{"formula": "MgZrRuZn", "sg": "F4̄3m", "xc": "SevenNet-l3i5 (machine-learned potential)", "remark": "without LO-TO splitting", "highest Γ-point phonon frequency [1/cm]": 263}